Calculations on GeNa₂O₄Sn (P6̄m2) with r2SCAN (remark: doubtful: it includes the strain energy of another functional's geometry) yield a formation enthalpy of -1.4 eV atom⁻¹.
With PBE, we obtain for HfW (P4/mmm) (in the unit cell of TiW) a density of states within about 0.2 eV of the Fermi energy of 0.886 states/eV per atom and a Fermi velocity averaged over the Fermi surface of 5.497 10⁵ m/s.
Calculations on LaSr (R3̄m) with PET-MAD-S 1.6 (machine-learned potential) yield a lowest q = 0 optical phonon frequency ν_opt (minus sign if imaginary) of 50.74 cm-1.
Calculations on ordered W₀.₃₇₅Mo₀.₆₂₅ (Cmm2) with r2SCAN yield a formation enthalpy of 0.0 eV atom⁻¹.